When Cr2NbO6 in P42/mnm, no. 136 is calculated with r2SCAN+U, the K0 is 232 GPa.

When NiRhAs6 in Pmmn, no. 59 is calculated with DFT (r2SCAN), the net magnetic moment μ is 0.00 Bohr magnetons per atom.

We ran the study of doping limits (r2SCAN, against HSE06's band edges) on NaLaTiO4 in Cmc21, no. 36 and found that its E_pin(p-type) − E_VBM is 2.21 eV and its n-type doping limit (E_CBM − EF) is -0.42 eV.

We ran r2SCAN+U on a (111)-oriented surface of Ti2VO4 in Fdd2, no. 43 and found that its γ_surf is 1.55 J/m^2.

When Ni15ZnSi24 in P3m1, no. 156 is calculated with DFT (r2SCAN), the ΔEf is -0.34 eV/atom.

When CaGe(BO3)2 in R-3, no. 148 is calculated with DFT (r2SCAN), the G is 75 GPa and the elastic modulus (E) is 192 GPa.

When lead at the bismuth position in Ba3ScBi3 in Cmce, no. 64 is calculated with the study of a defect (r2SCAN+rVV10, along one configuration coordinate), the defect Huang-Rhys factor S is 8.7 and the room-temperature linewidth of the acceptor emission band is 0.22 eV.

When La3AgSn3 in Cmcm, no. 63 is calculated with DFT (r2SCAN), the ΔEf is -0.73 eV/atom.

We ran r2SCAN+rVV10 on Hf6NiGa2 in P-62m, no. 189 and found that its net magnetic moment μ is 0.00 Bohr magnetons per atom.

We ran r2SCAN+rVV10 on ZnGeAsP in I212121, no. 24 and found that its G is 49 GPa and its elastic modulus (E) is 123 GPa.

When a hydrogen interstitial defect in ordered Cd0.5Zn0.5GeP2 in I-4, no. 82 is calculated with r2SCAN, against HSE06's band edges, the defect donor level below the conduction band edge is 0.55 eV, the trap depth of the deepest defect level, relative to the nearest band edge is 0.55 eV, the EA − EV is 1.29 eV and the defect formation energy of interstitial hydrogen in the +1 charge state for EF at the top of the valence band is 0.68 eV.

When Zr2Au in I4/mmm, no. 139 is calculated with r2SCAN with the RPA's correction, the average E_f of a set of vacancies after RPA correction is 2.47 eV.

When TiRh2Cu in P4/mmm is calculated with DFT (r2SCAN), the K0 is 220 GPa.

We ran DFT (r2SCAN) on wolframite-type ScNbO4 and found that its Wulff shape elongation is 1.22, its Wulff shape flatness is 1.2, its percentage area of the main crystallographic form in the equilibrium habit is 23 %, its weighted surface energy of the Wulff shape is 1.16 J/m^2, its formation energy of a 5 nm nanoparticle is -3.252 eV/atom and its sphericity Ψ of the equilibrium particle shape is 0.932.

We ran r2SCAN+rVV10 on the (001) surface of Co2Ir in Cmcm (no spin) and found that its workfunction is 5.45 eV.

When Ag2MgSiSe4 in Pc is calculated with r2SCAN+rVV10, the density is 4.90 g/cm³ and the atomisation energy per atom is 3.57 eV/atom.

When a fluorine interstitial defect in Sr2Pd6Ge in C2/m, no. 12 is calculated with DFT (r2SCAN), the interstitial fluorine binding energy is 2.95 eV, the ΔV on adding one F atom is 8.0 Å3 and the total magnetic moment of the cell with one extra F atom relative to the pristine cell is 0.00 μ_B.

We ran DFT (LDA) on a (40-1)-oriented surface of Pt2Ge5 in C2/c, no. 15 and found that its γ_surf is 0.94 J/m^2.

We ran the study of adsorption in HSE06 (starting from r2SCAN's structures) on the (11-23) surface of Zr3N in R-3c and found that its Ead of H using HSE06 is -1.60 eV, its Ead of Cl using HSE06 is -3.40 eV and its ΔΔE_ads(H − Cl) from HSE06 hybrid DFT is 1.80 eV.

When a (102)-oriented surface of Y2IrGa3 in Pmc21, no. 26 is calculated with r2SCAN+rVV10, the γ_surf is 1.49 J/m^2.

We ran r2SCAN+rVV10 on CrPSe3 in C2/m, no. 12 and found that its G is 18 GPa and its elastic modulus (E) is 46 GPa.

We ran DFT (r2SCAN) on an oxygen interstitial defect in CoP3 skutterudite and found that its ΔV on adding one O atom is 9.5 Å3 and its total magnetic moment of the cell with one extra O atom relative to the pristine cell is 0.00 μ_B.

We ran DFT (r2SCAN) on a (21-31)-oriented surface of Sr4ZrO6 in R-3c, no. 167 and found that its γ_surf is 1.00 J/m^2.

When Rh3Bi2Se2 in C2/m is calculated with DFT (r2SCAN), the G is 26 GPa and the elastic modulus (E) is 68 GPa.